amorphous InGaZnO_x (In/Ga/Zn molar ratio 1/4/1), Ga atom (bonded to 4 O and 1 H; to 4 O without the defect; 1.75 Å from the defect) at interstitial H (charge -1; as H on metal; nearest metals Ga at 1.7 Å, Ga at 1.8 Å, Ga at 2.7 Å, Ga at 2.9 Å and Zn at 3.2 Å) by HSE06 on r2SCAN geometries (remark: such values missed their lab check; a learned potential made the glass; usually not the lowest form at this charge) => C_Q(⁷¹Ga) 9.9 MHz